DFT results

Ba2CuO6Te in P-1; DFT-r2SCAN; vibrational free energy (50 K) 56 meV/atom; vibrational free energy (100 K) 53 meV/atom; vibrational free energy (200 K) 40 meV/atom; vibrational free energy (298 K) 19 meV/atom; vibrational free energy (600 K) -85 meV/atom; vibrational free energy (1000 K) -279 meV/atom
Ag2In2Se3Te in C2; r2SCAN and r2SCAN+rVV10; static dielectric constant 11.7